{"compound": "Si₃₁O₆₀(PO₄)", "space_group": "C2", "method": "DFT (r2SCAN)", "volume [A^3/atom]": 14.4}